HSE06 ΔSCF on r2SCAN geometries run on low-density non-crystalline InGaZnO4 (mass density 5.24 g/cm³), In atom (with a share of the trapped electrons; neighbours O at 2.15, 2.16, 2.21, 2.34 and 2.50 Å; nearest metal In at 3.04 Å; 3.4 Å from the defect) at an O vacancy holding one H (charge -1; as H on metal; the missing O was bonded to 1 In, 1 Ga and 1 Zn; nearest metals Ga at 1.8 Å, Zn at 2.1 Å, In at 2.3 Å, Zn at 2.9 Å and Zn at 3.2 Å) (remark: not checked against measurements; a learned potential made the glass; it may ionize in a larger cell; metals trap two of the electrons, and in HSE06 such forms are almost never as stable as charge +1; without the cell's charged background, about 0.2 eV higher per unit of positive charge) finished: In 3d core-level binding energy shift relative to the In average in the defect-free film = -0.59 eV